Computed values

Q: What does r²SCAN give for a-Hf20.8Sc8.2Al6.8O64.2 (remark: a learned potential made the glass)?
A: The εs is 16.7.

Task: estimate the r²SCAN result for a-Sn22In9.1Hf3.8O65.2 (remark: a learned potential made the glass).
Answer: εs 15.2